DFT results

HSE06 run on Nb₃Ir₄Zn (110) surface [P4/mmm], t_film = 10.1 Å finished: electronic density of states near the Fermi level (within about 0.2 eV) = 0.683 states/eV per atom
HSE06 run on Mo₆Cr₇ (10-11) surface [R-3m], t_film = 8.2 Å finished: workfunction = 4.33 eV
BEEF-vdW run on K₂MgH₄ (001) surface [I4/mmm], t_film = 13.4 Å finished: theoretical minimum direct energy gap = 2.413 eV
vdW-DF3-opt1 run on Ca₂PtPdSn₄ [Amm2], Ag_{Pd}, 1 out of 4 finished: electronic density of states near the Fermi level (within about 0.4 eV) = 0.352 states/eV per atom
HISS run on La₂CuO₄ [Cmce], Te_{Cu}, 1 out of 4 finished: electronic density of states near the Fermi level (within about 0.4 eV) = 0.086 states/eV per atom
HSE06 run on β-Co₂P₂O₇ (110) surface, t_film = 15.0 Å finished: E_vac − E_CBM = 3.30 eV
r2SCAN run on Zr2FeSi2 [C2/m], (010) surface, 7.7 Å film (remark: doubtful: the cells may be in different spin or electronic states, so their differences needn't come from the stated change) finished: E_surf = 2.30 J/m2
rev-vdW-DF2 run on Co₂AlSi₂ [P-3m1], Mn_{Co}, 1 out of 12 finished: electronic density of states near the Fermi level (within about 0.4 eV) = 0.447 states/eV per atom
PET-OMAD-S (machine-learned potential) run on CsCu4Se3 [P4/mmm], neutral Se vacancy (4-fold site), 32-atom cell, from the pure elements finished: E_f = 2.40 eV
r2SCAN run on Ru₄Zn₂GaGe [P4/mmm] finished: electronic density of states near the Fermi level (within about 0.4 eV) = 0.970 states/eV per atom
HSEsol run on Ni₂SeTe₂ (001) surface [P-1], t_film = 9.9 Å (remark: doubtful: it includes the strain energy of another functional's geometry) finished: E_surf = -0.02 J/m2
PET-MAD-S 1.6 (machine-learned potential) run on In₄GaAs₅ [I-4] finished: bulk modulus B = 56 GPa
MACE-MPA-0 (machine-learned potential) run on CdZnTe₂ [P-4m2], Cd_{Te}× (next to 4 Cd), 32-atom supercell, elemental reference states finished: E_f = 2.27 eV
PET-MAD-S 1.6 (machine-learned potential) run on NbSnPb [Cc] finished: Voigt–Reuss–Hill shear modulus = 45.52 GPa, E_VRH = 116.1 GPa, maximum phonon frequency at Γ (simulation cell) = 223.7 cm^-1, ΔE_mix vs. Fddd NbSn₂ and Fddd NbPb₂ = 2.289 meV/atom, Hill-averaged Poisson ratio = 0.275, polycrystalline longitudinal elastic wave velocity vl = 3.849 km/s
r2SCAN run on FrRb2Br3 [P-3m1] finished: theoretical E_gap = 4.64 eV
HSE06 run on K3OBr [P4/mbm] finished: volume per atom = 28.4 A^3/atom
r2SCAN run on Na₂LiIrCl₆ [R3], Hᵢ×, 40-atom supercell, elemental reference states finished: E_f = 1.18 eV
r2SCAN run on L10 NiPt [P4/mmm], Li substituting for Pt, 1 in 16 finished: lattice parameter along the a axis = 2.699 Å, cell parameter along the c axis = 3.581 Å, average nearest-neighbor distance at the 12-coordinate dopant site = 2.617 Å, ΔV_atom/V_atom = -0.551 %
MACE-MPA-0 (machine-learned potential) run on MgH₂OCl₂ [Pnma] finished: volume per atom = 16.1 A^3/atom
LDA run on Hg10SSeTe8 [P1], Sb substituting for Te (site 7 of 8), 1 in 16 (remark: doubtful: it includes the strain energy of another functional's geometry) finished: substitutional energy = 0.72 eV
MACE-MPA-0+D3(BJ) (machine-learned potential) run on BaSb₂O₄ [C2/m] finished: heat of formation = -2.04 eV per atom
r²SCAN+rVV10 run on B₃P₂Sb [Imm2] finished: theoretical largest energy gap near the Fermi level = 0.684 eV, theoretical energy of the lowest unoccupied state relative to the highest occupied state = 0.684 eV
rVV10 run on Mo₃S₃SeTe₂ [Cm] finished: volume per atom = 21.7 A^3/atom
HSE06 run on PdAgSn₂, (11-20) film, ca. 10 Å thick finished: electronic density of states near the Fermi level (within about 0.2 eV) = 0.346 states/eV per atom
PBEsol run on K₂PtSb₂ (100) surface [Cmcm], t_film = 6.9 Å finished: IP = 2.56 eV
GAM run on Ti3AgTe6 [R-3], (10-10) surface, 7.6 Å film (remark: doubtful: it includes the strain energy of another functional's geometry) finished: E_surf = 0.12 J/m2
MACE-MPA-0 (machine-learned potential) run on Hf₄Ru₅Sn [P4/mmm] finished: heat of formation = -0.69 eV per atom
LDA run on NbMoCoAl₉ [P312] finished: electronic density of states near the Fermi level (within about 0.4 eV) = 0.670 states/eV per atom
HSE06 run on K₂TiO₃ [Cmcm] finished: theoretical largest energy gap near the Fermi level = 5.278 eV, theoretical energy of the lowest unoccupied state relative to the highest occupied state = 5.278 eV
r2SCAN run on Al5B2N7 [R3m] finished: heat of formation = -1.27 eV per atom
PET-MAD-S 1.6 (machine-learned potential) run on AuAl [P4/nmm] finished: volume per atom = 16.9 A^3/atom
HSE06 run on TmVO₄ (001) surface [I4₁/a], t_film = 5.5 Å finished: E_vac − E_CBM = 3.77 eV